Neutral Va(Sn) in a sheet of SnTiO₃ (cell size N_atoms = 30) was studied in GGA-PBEsol (remark: doubtful), where its E_vac − E_CBM equals 3.60 eV. The (100) surface of Zn5S3Se2 in Imm2 (3.9 Å film) was studied in r²SCAN, where its E_vac − E_CBM equals 3.04 eV. the (110) TlInF₃ surface in C2/m, monoclinic (slab thickness = 12.5 Å) was studied in vdW-DF-cx, where its E_vac − E_CBM equals 3.44 eV. the (010) Sr₂CdTeO₆ surface in C2/m, monoclinic (slab thickness = 5.7 Å) was studied in HSE, where its E_vac − E_CBM equals 4.03 eV. A freestanding sheet of HfZrTi₂S₈ in C2/m, monoclinic (layer count 1) was studied in rVV10, where its E_vac − E_CBM equals 5.78 eV. Within HSE, the (100) CaTiF₆ surface in C2/m, monoclinic (slab thickness = 12.3 Å) is found to have an E_vac − E_CBM of 4.01 eV. Within LDA, the (010) MgCdZn₂Se₄ surface in Cm, monoclinic (slab thickness = 6.2 Å) is found to have an E_vac − E_CBM of 4.01 eV. Te substituting for S (site 3 of 7) in a sheet of W5S7Se3 (1 in 14) was studied in HISS (remark: doubtful), where its E_vac − E_CBM equals 3.56 eV. Within HISS, a freestanding sheet of CaS₂O₆ is found to have an E_vac − E_CBM of 1.67 eV. the (101̄0) MgZn₅Se₄Te₂ surface in P31m, trigonal (slab thickness = 6.2 Å) was studied in TM, where its E_vac − E_CBM equals 3.43 eV. the (101̄0) MgHfN₂ surface in R3̄m, rhombohedral (slab thickness = 3.7 Å) was studied in GAM, where its E_vac − E_CBM equals 3.24 eV. Cl(F) (site 1 of 3) in a sheet of In₃SeF₇ (1-in-21 replacement) was studied in GGA-PBEsol (remark: doubtful), where its E_vac − E_CBM equals 4.41 eV. the (001) γ-CsPbI₃ surface (slab thickness = 8.8 Å) was studied in GGA-PBEsol, where its E_vac − E_CBM equals 3.10 eV. The (11-20) surface of PbS in P63/mmc (8.1 Å film) was studied in vdW-DF-cx, where its E_vac − E_CBM equals 3.67 eV. As measured, PbS (Fm-3m) has an electron affinity of 4.6 eV (300 K). Within HSE, a sheet of RhBr3 is found to have an E_vac − E_CBM of 4.22 eV. Within HISS, the (010) ThZrTiO₆ surface in Cm, monoclinic (slab thickness = 7.8 Å) is found to have an E_vac − E_CBM of 1.89 eV. Within r²SCAN, the (11-20) surface of InSiO3 in P-31m (4.8 Å film) is found to have an E_vac − E_CBM of 4.48 eV. Within r²SCAN, a freestanding sheet of HfSe₃ in P2₁/m, monoclinic (layer count 3) is found to have an E_vac − E_CBM of 4.91 eV. the (010) Ga₅P₂AsSb₂ surface in Imm2, orthorhombic (slab thickness = 8.1 Å) was studied in HISS, where its E_vac − E_CBM equals 3.84 eV. the (001) Al₂VO₅ surface in Cmcm, orthorhombic (slab thickness = 4.8 Å) was studied in r²SCAN, where its E_vac − E_CBM equals 3.84 eV. A freestanding sheet of Cu₂HfSe₃ in P2₁/m, monoclinic (layer count 1) was studied in vdW-DF-C09, where its E_vac − E_CBM equals 4.51 eV. Within optB86b-vdW, a freestanding sheet of PdSeO₃ in C2/m, monoclinic (layer count 2) is found to have an E_vac − E_CBM of 4.69 eV. Within r²SCAN, the (112̄0) NaLiCuF₆ surface in P312, trigonal (slab thickness = 5.0 Å) is found to have an E_vac − E_CBM of 7.04 eV. Within GGA-PBEsol, the (010) Pb₃S₂Se surface in P2₁/m, monoclinic (slab thickness = 6.3 Å) is found to have an E_vac − E_CBM of 3.99 eV.